Computed values

[r²SCAN] Cu3CoFe8O16 (space group Pmna): formation enthalpy = -1.4 eV atom⁻¹
[r²SCAN+U] MnInO2(BO3) (space group P-1): formation enthalpy = -2.1 eV atom⁻¹
[r²SCAN] Cs4NaPbNS3 (space group P1): formation enthalpy = -1.0 eV atom⁻¹
[r²SCAN] VCrNi2 (space group I-4m2): formation enthalpy = 0.0 eV atom⁻¹